{"compound": "Rh_Ti defect at a depth of 1.3 Å in Si-terminated C49-TiSi2(021)", "system": "axes a < c < b", "method": "rev-vdW-DF2", "remark": "the real surface would probably be partly covered by its own adatoms", "height of Rh relative to the top atomic plane of the clean surface [Å]": -1.57, "Rh offset from the lattice site [Å]": 0.37, "shortest Rh–Si distance [Å]": 2.39, "Bader net atomic charge Q(Rh) [e]": -0.88, "maximum atomic displacement d_max in the host [Å]": 0.34}
{"compound": "TiN(100) surface with one Ti atom 4.2 Å below it replaced by Rh", "method": "rev-vdW-DF2", "height of Rh relative to the top atomic plane of the clean surface [Å]": -4.41, "Rh offset from the lattice site [Å]": 0.16, "shortest Rh–N distance [Å]": 2.09, "shortest Rh–Ti distance [Å]": 2.89, "Bader net atomic charge Q(Rh) [e]": 0.60, "maximum atomic displacement d_max in the host [Å]": 0.23}